Computed values

crystal	functional	remark	electron barrier from the first layer into the second [eV]	hole barrier from the first layer into the second [eV]	computed first layer's gap [eV]	computed second layer's gap [eV]
InAs1−xSbx (x = 0.5)/InxGa1−xSb (x = 0.75) heterojunction, (001) orientation, at the in-plane lattice constant of In0.75Al0.25Sb	HSE06+SOC	a layer has next to no gap	0.315	-0.153	-0.106	0.0557